First-principles data

Compound & Space group & Method & Result \\
\hline
FeAl$_2$S$_4$ (iron thioaluminate) & I$\bar{4}$2m & r²SCAN & mean Bader basin volume (Fe) 13.3 Å³; mean Bader basin volume (Al) 5.3 Å³; mean Bader basin volume (S) 30.6 Å³ \\
Mg$_2$Ni$_3$Ga & R$\bar{3}$m & r²SCAN & elastic constant (C11) 222 GPa; elastic constant (C12) 69.8 GPa; elastic constant (C13) 75.9 GPa; elastic constant (C33) 248 GPa; elastic constant (C44) 63.6 GPa; elastic constant (C14) 14.5 GPa \\
BaMgSnSb2 & #36 & r2SCAN+rVV10 & band centre from the Fermi level (filled shells, Sb 5s) -9.36 eV; electrons per atom (filled shells, Sb 5p) 4.3; band centre from the Fermi level (filled shells, Sb 5p) -2.51 eV \\
TiPdPt$_4$ & Cmmm & r²SCAN & field gradient Vzz (Ti) -1.60 ×10²¹ V/m²; field gradient's asymmetry (Ti) 0.56; quadrupole coupling size (Ti) 9.56 MHz; highest NQR line (Ti) 1.98 MHz; field gradient Vzz (Pd) -7.39 ×10²¹ V/m²; field gradient's asymmetry (Pd) 0.29 \\
Sr$_3$Pd$_2$Zn$_4$ & C2/m & r²SCAN & elastic constant (C44) 18.6 GPa; elastic constant (C55) 17.5 GPa; elastic constant (C66) 18.5 GPa; elastic constant (C15) -7.5 GPa; elastic constant (C25) -9.1 GPa; elastic constant (C35) -7.8 GPa \\
AcIF$_2$ & P$\bar{3}$m1 & r2SCAN+rVV10 & volume 24.0 Å³ per atom \\
RaSrMnAmO6 & F-43m & HSE & sizes of the largest moments within atomic spheres (Am) 4.51 μB; sizes of the largest moments within atomic spheres (Mn) 2.73 μB \\
Na$_2$Cu(C$_5$O$_5$)$_2$·6H$_2$O & P$\bar{1}$ & r2SCAN+rVV10 shifted to the HSE06 gap & refractive index at long wavelengths 1.85; electronic permittivity 3.42; refractive index at 589 nm 1.98; birefringence at long wavelengths 0.580; birefringence at 589 nm 0.742; Abbe number 7.0 \\
Cu2Fe3Ti(PO4)6 & P1 & HSE & sizes of the largest moments within atomic spheres (Fe) 4.04 μB; sizes of the largest moments within atomic spheres (Cu) 0.93 μB; sizes of the largest moments within atomic spheres (O) 0.14 μB \\
C11H14N2O7S & P21 & r2SCAN+rVV10 & volume 8.9 Å³ per atom \\
KRhP & P4/nmm & r2SCAN+rVV10 & states at the Fermi level per eV per atom of its element (Rh 4d) 0.46; states at the Fermi level per eV per atom of its element (P 3p) 0.43 \\
BiZnIn2O6 & R3 & r²SCAN & elastic constant (C11) 260 GPa; elastic constant (C12) 142 GPa; elastic constant (C13) 106 GPa; elastic constant (C33) 192 GPa; elastic constant (C44) 50.0 GPa; elastic constant (C14) 7.6 GPa \\
Ba$_6$ZnIn$_3$ & P2$_1$/m & r²SCAN & mean Bader charge (Ba) 0.96 e; mean Bader charge (Zn) -1.47 e; mean Bader charge (In) -1.43 e \\
Y$_3$Bi$_2$As & I4/mmm & HSE & theoretical band gap with spin-orbit coupling 0.00 eV \\
C8H16HgN6S2 & C2/c & r2SCAN+rVV10 & hole mass (at 12° from the normal to the ab plane) 6.2 m_e; hole mass (along b) 12 m_e; hole mass (at 12° from a) 29 m_e \\
TlIn2I3 & P21/m & r2SCAN+rVV10 & nearest neighbours (In–I) 3.13 Å; nearest neighbours (Tl–I) 3.38 Å \\